- orthorhombic SrPd₂Al intermetallic in Pmmn: vdW-DF density of states within about 0.2 eV of the Fermi level 0.330 states/eV per atom
- trigonal lanthanum scandium nickel silicide (LaScNi₂Si₂) in P3̄m1: EV93 density of states within about 0.2 eV of the Fermi level 0.480 states/eV per atom